Calculations on hexagonal Ba3Pt4Sb2 (space group P-62m, hexagonal) with r2SCAN+rVV10, for the best-conducting or the mean polarisation (remark: above a zero of ε1 at 1.80 eV that is too damped to count) yield a ħω_p of the lowest plasmon (most conductive polarisation or polarisation average) of 3.67 eV. With r2SCAN, for the best-conducting or the mean polarisation, we obtain for orthorhombic PdSn4 (space group Ccce, orthorhombic) a ħω_p of the lowest plasmon (most conductive polarisation or polarisation average) of 14.13 eV. Calculations on orthorhombic V2Pd (space group Fmmm, orthorhombic) with r2SCAN, for the best-conducting or the mean polarisation yield a ħω_p of the lowest plasmon (most conductive polarisation or polarisation average) of 10.19 eV. Calculations on rhombohedral SrMg6Si4 (space group R-3c, rhombohedral) with r2SCAN, for the best-conducting or the mean polarisation (remark: above a zero of ε1 at 1.11 eV that is too damped to count) yield a ħω_p of the lowest plasmon (most conductive polarisation or polarisation average) of 13.25 eV. Calculations on LaZn2Al2 (space group I4/mmm) (wavelength: 633, thickness: 10) with PBEsol, for the best-conducting or the mean polarisation yield a ħω_p of the lowest plasmon (most conductive polarisation or polarisation average) of 12.99 eV. With r2SCAN+rVV10, for the best-conducting or the mean polarisation, we obtain for rhombohedral Pd3Pb2Se2 (space group R-3m, rhombohedral) (remark: above a zero of ε1 at 0.66 eV that is too damped to count) a ħω_p of the lowest plasmon (most conductive polarisation or polarisation average) of 14.17 eV. With PBE, for the best-conducting or the mean polarisation, we obtain for tetragonal BaSrTl6 (space group P4/mmm, tetragonal) (wavelength: 633, thickness: 10) a ħω_p of the lowest plasmon (most conductive polarisation or polarisation average) of 9.55 eV. Calculations on Sr2CaHg2 (space group I4/mmm) (wavelength: 633, thickness: 10) with PBEsol, for the best-conducting or the mean polarisation (remark: above a zero of ε1 at 3.92 eV that is too damped to count) yield a ħω_p of the lowest plasmon (most conductive polarisation or polarisation average) of 6.35 eV. With r2SCAN, for the best-conducting or the mean polarisation, we obtain for tetragonal Na5LiSn2 (space group I-42d, tetragonal) a ħω_p of the lowest plasmon (most conductive polarisation or polarisation average) of 1.57 eV. Calculations on rhombohedral InZrS2 (space group R3m, rhombohedral) with r2SCAN, for the best-conducting or the mean polarisation yield a ħω_p of the lowest plasmon (most conductive polarisation or polarisation average) of 1.89 eV. With r2SCAN, for the best-conducting or the mean polarisation, we obtain for Pd4Al3Si (space group R3) a ħω_p of the lowest plasmon (most conductive polarisation or polarisation average) of 18.96 eV. With r2SCAN+rVV10, for the best-conducting or the mean polarisation, we obtain for orthorhombic Ba2SnBi2 (space group Immm, orthorhombic) (remark: above a zero of ε1 at 0.60 eV that is too damped to count) a ħω_p of the lowest plasmon (most conductive polarisation or polarisation average) of 10.05 eV.